Computed values

At the r²SCAN level, the (001) face of Ba-In-Ga-Al compound Ba2InGa4Al3 [P-4m2, No. 115] (Ba-terminated, with Ga beneath) shows an E_vac − E_F of 2.00 eV.
According to r²SCAN, the (110) surface of ZnNi2O4 [I41/a] (ending in half a plane of Zn over O) has an E_vac − E_F of 5.29 eV.
According to r²SCAN, the (111) face of η-Cu2Ti4O (terminated by 3 Ti, with TiO3 beneath) has an E_vac − E_F of 3.47 eV.
According to r²SCAN, the (110) face of La-Rh compound La4Rh3 [I-43d, No. 220] (Rh-terminated, with La beneath) has an E_vac − E_F of 2.71 eV.
At the r²SCAN level, the (20-1) surface of Ca2Ag3Au [Cm] (ending in Ag over CaAg) shows an E_vac − E_F of 3.55 eV.
According to r²SCAN+rVV10, the (2-1-13) face of zirconium telluride Zr2Te3 [R-3, No. 148] (Zr-terminated, with 2 Te beneath) has an E_vac − E_F of 4.17 eV.
According to r²SCAN, the (010) surface of Ta3NbC4 [Cmmm] (ending in Ta2C2 over TaNbC2) has an E_vac − E_F of 3.63 eV.
According to r²SCAN, the (001) face of Fe-Ni compound Fe5Ni3 [Cmmm, No. 65] (Fe2Ni2-terminated, with Fe3Ni beneath) has an E_vac − E_F of 4.71 eV.
At the r²SCAN level, the (001) face of Ba-Ir-Pt-In compound Ba2IrPtIn4 [Amm2, No. 38] (terminated by half a layer of Ba, with Ba, 2 In and Ir beneath) shows an E_vac − E_F of 1.98 eV.
According to r²SCAN, the (100) face of lanthanum ruthenium aluminum boride LaRu2Al2B [P4/mmm, No. 123] (RuAl2-terminated, with LaRuB beneath) has an E_vac − E_F of 4.52 eV.
According to r²SCAN+rVV10, the (001) surface of SrLaO [C2/m] (ending in LaO over Sr, Sr, LaO and LaO) has an E_vac − E_F of 2.28 eV.
According to r²SCAN, the (001) face of Fe-Ga-Al compound FeGa4Al [I4/mcm, No. 140] (terminated by half a layer of Al, with 2 Ga beneath) has an E_vac − E_F of 4.18 eV.
According to r²SCAN, the (10-10) face of Sc-Mg-Au-Zn compound ScMgAu2Zn2 [P-3m1, No. 164] (ScMg-terminated, with AuZn beneath) has an E_vac − E_F of 3.32 eV.
At the r²SCAN level, the (10-10) surface of Nb10Si6C [P-31m] (ending in 2 Si over 2 Nb) shows an E_vac − E_F of 4.66 eV.
According to r²SCAN, the (100) surface of B2 PdAl [Pm-3m] (ending in Pd over Al) has an E_vac − E_F of 4.76 eV.
At the r²SCAN+rVV10 level, the (211) face of lanthanum selenide La3Se4 [I-43d, No. 220] (Se-terminated, with La beneath) shows an E_vac − E_F of 3.12 eV.